Computed values

When Bi on In's site in bixbyite In2O3 (Ia-3) (charge +1, spin 1/2, on the In site with 6 O at a mean 2.19 Å, about C2 symmetry, nucleus: Bi with 6 O at 2.17 to 2.25 Å, part of the defect and with the most spin) is calculated with HSE06 (remark: the isotropic part lacks core polarization), the isotropic hyperfine constant a_iso of bismuth-209 is 26345 MHz and the b for ²⁰⁹Bi (A∥ = a + 2b) is 10.5 MHz.